Computed values

Crystal, Space group, Method, Result
CuAg2TlF8, "I-4, tetragonal", DFT-r2SCAN, net moment 0.2 μB/atom
Ir15Co4Fe, "P4/mmm, tetragonal", DFT-r2SCAN, "sizes of spin moments (with spin-orbit coupling, Fe) 3.21 μB; sizes of spin moments (with spin-orbit coupling, Co) 2.03 μB"
Eu5SiO4Cl6, C2/c, DFT-r2SCAN, elastic constant (C46) -6.3 GPa
C6ON2S4F, "Cmc21, orthorhombic", DFT-HSE06, mean electron mass 0.83 m_e
Pt2Mn2O7, "Fd-3m, cubic", r2SCAN+U, colour CIELAB (L*) 48; colour CIELAB (a*) 6; colour CIELAB (b*) -3; colour CIELAB (C*) 7
AlRhY, "Pnma, orthorhombic", DFT-r2SCAN, energy of formation -1.0 eV/atom
SrBa2I6, "P-62m, hexagonal", r2SCAN + SOC, valence spin splitting 0.00 meV; conduction spin splitting 0.00 meV
BaNiRu2O8, C2/m, r2SCAN+U, shear modulus 18.3 GPa; Young's modulus 47.7 GPa; Poisson ratio 0.31; density 4.73 g/cm³; hydrostatic bulk modulus 32.9 GPa; universal anisotropy index 4.4